DFT results

* K2PdCl4 (I4/mmm, no. 139): r²SCAN+rVV10 calculated density 2.76 g/cm3, energy relative to competing phases 6 meV/atom, cohesive energy per atom 3.30 eV per atom; vs observed: K2PdCl4 (P4/mmm): density 2.67 g/cm³ (298 K)
* ordered Cs0.5Li1.5ZnSe2 (Imm2, no. 44): r2SCAN E_f -1.2 eV per atom
* NaMn4As3 (P4/mmm, no. 123): r2SCAN magnetic moment per atom 0.0 μ_B/atom
* Hf5AlTe2 (I4/mcm, no. 140): r²SCAN+rVV10 volume per atom 20 A^3/atom